Simulation summary

compound; space group; system; theory; result
perovskite LaInO3; -; -0.75% axial strain in the [100] direction; r²SCAN; "longest distance from O to its first shell of neighbours 2.499 Å; mean transverse strain 0.268 %"
bronze-phase TiO2; -; +1.5% axial strain in the [001] direction; r²SCAN; "longest distance from O to its first shell of neighbours 2.160 Å; mean transverse strain -0.466 %"
ZrMo2O8; Pmn21; -1.6% biaxial strain in the (001) plane; r²SCAN; "longest distance from O to its first shell of neighbours 2.058 Å; strain normal to the (001) plane 1.211 %"
Cs3TaO2S2; #44; 0.5 GPa; r²SCAN; "longest distance from O to its first shell of neighbours 1.804 Å; change in volume -6.834 %"